Q: What does PBEsol+DMFT at 600 K, paramagnetic give for La4MgMo2O12 [P-1]?
A: The largest instantaneous local moment along one axis by DMFT is 1.64 μB, the paramagnet's largest lasting local moment along one axis by DMFT is 0.89 μB and the gap of the paramagnet by DMFT is 0.37 eV.

Task: estimate the r2SCAN+rVV10 result for Cs2PdAs2 [Cmcm] (remark: the magnetic order is undecided).
Answer: net moment 0.16 μB per atom

Q: What does r2SCAN+rVV10 give for InAsTe3 [Cm]?
A: The density is 6.38 g/cm³ and the cohesive energy is 2.82 eV/atom.

Q: What does r2SCAN+rVV10 give for the (131) surface of RaSbO2Cl [Cmcm]?
A: The surface energy is 0.55 J/m².

Task: estimate the PBEsol+DMFT at 600 K with a fixed double counting result for Ti6Fe7Al16 [Fm-3m].
Answer: magnetic ions' share of the states at the poorer edge of the gap by DMFT, taken as 0 if there is no gap or a wide band sets it 0.00 % and mean lasting moment of the Fe atoms by DMFT 0.59 μB

Q: What does r2SCAN+U give for MnV2O5 [Cmcm]?
A: The largest atomic moment is 4.10 μB, the magnetisation is 0.00 T and the lead of parallel spins over the best other order is -7 meV per magnetic atom.

Task: estimate the r2SCAN+U result for YMnFeO5 [Pbam].
Answer: largest atomic moment 3.83 μB, magnetisation 0.26 T and lead of parallel spins over the best other order -44 meV per magnetic atom

Task: estimate the PBEsol result for Y6Ga2N [Fm-3m].
Answer: volume 23.1 Å³ per atom

Q: What does AFQMC on cohesion (against r2SCAN) give for CaWO4 [I41/a]?
A: The correction by AFQMC to the cohesive energy is -0.02 eV per atom.

Task: estimate the r2SCAN result for a La2PtSi3(11-21) slab [P6/mmm].
Answer: surface energy 1.29 J/m²

Task: estimate the r2SCAN result for AgMg2AlSe4 [Pmn21].
Answer: net moment 0.00 μB per atom

Task: estimate the r2SCAN result for fluorite-type radium fluoride.
Answer: relative energy of the rutile form 153 meV per atom

Q: What does r2SCAN give for the (100) surface of Ga2AlN3 [Cmc21]?
A: The ionization potential is 6.14 eV.

Task: estimate the the RPA on formation and cohesion (on r2SCAN's orbitals) result for delafossite AgInO2 [R-3m].
Answer: cohesive energy by the RPA 3.77 eV per atom

Task: estimate the r2SCAN result for C15 ZrCo2 [Fd-3m].
Answer: calculated band gap 0.00 eV

Q: What does r2SCAN give for Ba4Ir2O9 [P63/mmc]?
A: The volume is 16.6 Å³ per atom.

Task: estimate the PBEsol+DMFT at 600 K, paramagnetic result for bilayer calcium ruthenate (Ca3Ru2O7) [Cmc21].
Answer: mass enhancement by DMFT 3.51, electronic heat capacity coefficient γ by DMFT, per formula unit 116.2 mJ/(mol K²), largest instantaneous local moment along one axis by DMFT 1.96 μB, paramagnet's largest lasting local moment along one axis by DMFT 1.46 μB and gap of the paramagnet by DMFT 0.0 eV

Task: estimate the HSE06 result for PbTi2O6 [C2/m].
Answer: energy of formation -2.36 eV per atom

Task: estimate the r2SCAN result for Mg3Ga2Se6 [R3].
Answer: calculated least direct gap 1.85 eV and calculated band gap with spin-orbit coupling 1.80 eV

Task: estimate the HSE06, with r2SCAN's spin-orbit correction result for Ag2CdSnTe3S [P1] (light: lamp, lifetime: 1, gap: HSE06, bands: semilocal).
Answer: calculated band gap in the cell 0.77 eV

Q: What does r2SCAN give for Ag2BeSiSe4 [I-4]?
A: The net moment is 0.00 μB per atom.

Task: estimate the r2SCAN result for Th3As2N2 [C2/m].
Answer: density 9.18 g/cm³, energy above competing phases -54 meV/atom and cohesive energy 6.53 eV/atom

Q: What does r2SCAN+rVV10 give for the (100) surface of ZnRh2O4 [Fd-3m] (remark: may be polar)?
A: The surface energy is 2.17 J/m².

Q: What does r2SCAN give for anti-La2O3-type magnesium nitride?
A: The bulk modulus is 119 GPa.

Task: estimate the HSE06 result for SrPb2SnTe4 [P4/mmm].
Answer: calculated band gap 1.08 eV

Q: What does r2SCAN+rVV10 give for TlTaS3 [Pnma]?
A: The density is 6.96 g/cm³, the energy above competing phases is -36 meV/atom and the cohesive energy is 4.94 eV/atom.

Q: What does evGW0 from r2SCAN give for HgSH [P21/c]?
A: The least direct gap by evGW0 is 3.27 eV.

Task: estimate the r2SCAN result for an ErIrIn(10-10) slab [P-62m].
Answer: work function 3.38 eV

Q: What does G₀W₀@r2SCAN give for C11H15BF2 [P-1]?
A: The calculated excess of the least direct gap over the band gap by G0W0, before the exciton is 0.14 eV.

Task: estimate the r2SCAN result for MgBe2Se3 [Cmc21].
Answer: bulk modulus 68 GPa

Q: What does r2SCAN give for NiP4 [P21/c]?
A: The bulk modulus is 99 GPa.

Q: What does r2SCAN give for YPt2Si2 [P4/nmm]?
A: The bulk modulus is 167 GPa.